Simulation summary

Q: What does PBE give for the yttrium chromium silicide Y₃Cr₂Si₃ in Cmcm, no. 63?
A: The calculated gap between filled and empty bands at the mesh's k-points, which can be wider than the band gap (0 if under 0.1 eV) is 0.00 eV.

Q: What does HSE06 give for AlB₃P₄ in Pmm2, no. 25 (under an applied pressure of 1.5 GPa)?
A: The calculated band gap is 0.5 eV.

Q: What does LDA give for manganese aluminum in Pm3̄m, no. 221?
A: The largest spin moment on one atom is 1.672 μB.
Measurements on MnAl (τ, P4/mmm) find an ordered moment of 1.94 μB (for Mn).

Task: estimate the optB88-vdW result for Ba3HfSn2O9 in P4/mmm (-3% biaxial strain in the (001) plane).
Answer: energy relative to the unstrained cell 27.01 meV/atom and mean in-plane stress, positive in tension -10.38 GPa

Task: estimate the HSE06 result for B₃NPAs in P3m1, no. 156.
Answer: calculated smallest direct gap 0.754 eV

Q: What does PBEsol give for the lead hafnium titanium oxide Pb₂HfTiO₆ in P4mm, no. 99?
A: The bulk modulus is 124 GPa.

Task: estimate the EAM (force field) result for B2 cobalt aluminide in Pm3̄m, no. 221 ([111] axis strained uniaxially by +3%).
Answer: lowest optical phonon at the zone centre (negative if imaginary) 317.2 cm⁻¹

Q: What does EAM (force field) give for hcp iron in P6₃/mmc, no. 194 ([112̄0] axis strained uniaxially by +1.5%) (remark: without LO-TO splitting)?
A: The highest zone-center phonon frequency is 240 cm-1.

Task: estimate the PBEsol result for Ti₂WAl₅ intermetallic in Pmm2, no. 25 (+1% equibiaxial strain in (001)).
Answer: volume 16 Å³/atom

Q: What does r²SCAN give for Na4FeNi2O6 in C2/m?
A: The calculated gap between filled and empty bands at the mesh's k-points, which can be wider than the band gap (0 if under 0.1 eV) is 0.00 eV.

Q: What does PBE give for the gallium aluminum oxide GaAl₃O₆ in R3, no. 146 ([0001] axis strained uniaxially by -2%)?
A: The volume is 9 Å³/atom.

Task: estimate the revTPSS result for Cd₂SeTe in P3m1, no. 156.
Answer: formation energy -0.4 eV/atom